Simulation summary

compound, symmetry, functional, remark, result
Sn2Si5Ge, Pm, r²SCAN+rVV10, doubtful: the gap is so narrow that the bands may be inverted, m_e* 0.24 m_0
Mg2Zn2Se3Te, R3m, r²SCAN+rVV10, -, volume 25.7 Å³ per atom